Simulation summary

Q: What does r²SCAN+rVV10 give for a surface Mo atom (bonded to 10 Mo, and to C and O of the adsorbate; 0.1 Å above the adsorbate-free surface's top heavy atom) beside intact adsorbed acetone on clean Mo(110) (adsorbed at a surface density of 0.89 × 10¹⁴ per cm²)?
A: The shortest Mo-Mo bond distance is 2.71 Å, the max. Mo-Mo bond distance is 3.16 Å, the Mo–C bond length to the adsorbate is 2.17 Å and the Mo–O bond length to the adsorbate is 2.24 Å.